Calculated properties

Q: What does HSE06 give for La_Hf in monoclinic hafnium dioxide (space group P21/c) (total magnetic moment 1 μB for q = 0 and 0 μB for q = -1)?
A: The transition level above valence band (0/-1) is 0.76 eV and the transition level below conduction band (0/-1) is 4.96 eV.

Task: estimate the r²SCAN result for the (H_i + N_O) complex in rock salt magnesia (most favourable atomic arrangement for each defect charge) (remark: not checked against measurements).
Answer: transition level above valence band (+1/0) 0.18 eV, pressure coefficient of the transition level's height above the valence band (+1/0) -7 meV/GPa and pressure coefficient of the transition level's depth below the conduction band (+1/0) 68 meV/GPa

Q: What does r2SCAN+rVV10 with spin–orbit coupling give for an adatom of S on free-standing monolayer MoS2 (2H) under 2% biaxial compression (remark: such values missed their lab check)?
A: The transition level above valence band (0/-1) is 2.18 eV, the transition level below conduction band (0/-1) is -0.25 eV and the transition level relative to the vacuum level (0/-1) is -3.85 eV.

Q: What does r2SCAN with HSE06 band edges + a polaron self-interaction correction give for Li_Mg in magnesium aluminum oxide spinel (space group Fd-3m) (remark: the host's gap may be too narrow; this method missed its lab check)?
A: The transition level above valence band (0/-1) is 1.86 eV and the transition level below conduction band (0/-1) is 5.32 eV.

Q: What does DD-r2SCAN give for As_O in low quartz (silicon dioxide) (most favourable atomic arrangement for each defect charge) (remark: not checked against measurements)?
A: The transition level above valence band (0/-1) is 6.97 eV, the pressure coefficient of the transition level's height above the valence band (0/-1) is 39 meV/GPa and the pressure coefficient of the transition level's depth below the conduction band (0/-1) is 90 meV/GPa.

Q: What does DD-RSH-CAM give for Zn_i in cubic scandium(III) oxide (remark: a lower state may be missing; a charge may not be stable; the host's gap may be too wide; this method missed its lab check)?
A: The transition level above valence band (0/-1) is 6.32 eV, the transition level below conduction band (0/-1) is 0.96 eV, the transition level above valence band (-1/-2) is 6.37 eV and the transition level below conduction band (-1/-2) is 0.90 eV.

Q: What does HSE06 give for Ru_Hf in HfSiO4 (hafnium orthosilicate) (space group I41/amd) (remark: less sure for a partly filled d or f shell; the host's gap may be too narrow)?
A: The transition level above valence band (+2/+1) is 0.39 eV, the transition level below conduction band (+2/+1) is 6.82 eV, the transition level above valence band (+1/0) is 1.39 eV, the transition level below conduction band (+1/0) is 5.83 eV, the transition level above valence band (0/-1) is 2.88 eV and the transition level below conduction band (0/-1) is 4.33 eV.

Task: estimate the r2SCAN+rVV10 on r2SCAN geometries result for an Cu atom dissolved interstitially in amorphous Nb2O5 (averaged over cells with only the lowest-energy site of each counted) (remark: not checked against measurements; a learned potential made the glass).
Answer: transition level above valence band (+2/+1) 2.02 eV